## bare W(110), reaction Hf(NMe2)4 → Hf(NMe2)3* + NMe2* (Hf(NMe2)4 = tetrakis(dimethylamido)hafnium) at a full inhibitor layer of imidazole (bound by imidazole → C3H3N2* + ½ H2; 6.1 per nm²), less one molecule per cell,, 1.48 nm² cell, gas at 10 Pa
transition-state theory on optB88-vdW//r2SCAN+rVV10 results
remark: not checked against measurements; the inhibitors move aside, over an unknown barrier; with estimated vibrations
log10 of the rate constant of the reaction from the adsorbed state in s⁻¹ (250 °C): -21.7

## OH-terminated amorphous HfO2 (6.7 OH nm⁻²), reaction Hf(NMe2)4 → HfC8H24N4(H)* (in which the surface's O-H bond parts, with what it took from the surface in brackets; Hf(NMe2)4 = tetrakis(dimethylamido)hafnium) at a full inhibitor layer of phenylphosphonic acid (bound by PhPO3H2 + OH* → PC6H5O3* + H* + H2O; 3.3 per nm²), less one molecule per cell,, 1.19 nm² cell, gas at 10 Pa
transition-state theory on ωB97M-V//r2SCAN+rVV10 results
remark: not checked against measurements; from a constrained structure, not a true saddle; one patch of a glass that a learned potential made; the top may be a constrained point on the way into the layer; with estimated vibrations
log10 of the rate constant of the reaction from the adsorbed state in s⁻¹ (250 °C): 4.8